quartz (SiO2) (P3_221, No. 154), Hf–P complex (Hf_Si–P_Si), q = +1, point group C1 / RPBE at r2SCAN's lattice / mean P–O distance (defect P to 4 O neighbours): 1.549 Å
polar Pca2_1 HfO2(111) slab between the (0001) faces of two ruthenium electrodes shorted together, 6 cation planes thick, hcp Ru strained to fit the film, abrupt single-domain model, polarization counted from cubic fluorite, polarized from bottom to top, with one O vacancy in the outermost layer at the bottom interface, one per 45 Å², neutral cell, planes counted from the interface that the polarization points away from / r2SCAN+rVV10 (remark: not checked against measurements) / out-of-plane polar cation–anion displacement δz in cation plane 1: 0.14 Å / out-of-plane polar cation–anion displacement δz in cation plane 2: 0.18 Å / out-of-plane polar cation–anion displacement δz in cation plane 3: 0.18 Å / out-of-plane polar cation–anion displacement δz in cation plane 4: 0.18 Å / out-of-plane polar cation–anion displacement δz in cation plane 5: 0.18 Å / out-of-plane polar cation–anion displacement δz in cation plane 6: 0.23 Å
SiHI2(ads) → SiHI(ads) + I(ads) on Si-terminated NiSi2(111) / RPBE//rev-vdW-DF2 (remark: not checked against measurements) / reaction energy at infinite separation of the adsorbed species: -0.09 eV
3-hexyne adsorbed on amorphous Si3N4 with 4.3 NH2 and 4.3 NH per nm², coverage 0.86 per nm², intact / r2SCAN+rVV10 (remark: not checked against measurements; one small patch, and a learned potential made the glass; the surface is metastable, as it has a lower form; at best metastable, as a reacted form is lower in r2SCAN+rVV10) / E_slab+ads − E_slab − E_ads,free: -0.74 eV
hydroxyl-terminated monoclinic HfO2(-111) with 2.3 terminal and 2.3 bridged OH per nm², band of the antisymmetric N-C stretch of CH3 bonded to N (mixed with the rock of CH3 bonded to N; skeletal bend at Si bonded to two C, N and O; one mode per cell) at the reacting site after the step O-H* + SiMe2(NMe2)2 → O-SiMe2(NMe2)* + HNMe2, A_cell = 1.3 nm² / DFT-PBEsol (remark: not checked against measurements; the product may have lower forms; rough, from few k-points) / IIR per cell (in-plane, x + y): 17 km/mol
CH3C(CH2)CH3(ads) → CH3C(CH)CH3(ads) + H(ads) on Al-terminated Al3Ti(110) / harmonic transition-state theory on RPBE//rev-vdW-DF2 (remark: the surface itself rearranges) / log10 of the reverse rate coefficient in s⁻¹ per surface site at 300 °C, for unit coverages of the reacting species: 3.3 / log10 of the reaction probability per gas-surface collision at 300 °C: -18.5
cubic Ru (Fm-3m, No. 225), Pb on Ru's site at the intrinsic stacking fault on (111) / RPBE on rescaled r2SCAN geometries (VASP) (remark: not checked against measurements; the reference site may not be converged) / ΔE_seg (site adjacent to the fault plane, nearest position, negative = segregation favored): 0.964 eV / segregation energy at the lowest-energy site near the fault (negative = bound): -0.068 eV
pristine Mo(110), C atom (in C10H14CuO4; bonded to O and 2 C, and to Mo of the surface; one of 2 alike) of the adsorbed product of the step Cu(acac)2 → Cu(acac)* + acac*, coverage = 0.89/nm2 / r2SCAN+rVV10 (remark: the product may have lower forms) / d(C–O): 1.37 Å / shortest C–C bond length: 1.46 Å / C-C bond length (max): 1.51 Å / r(C_ads–Mo_surf): 2.53 Å / vertical position with respect to the top non-H surface atom prior to adsorption: 2.1 Å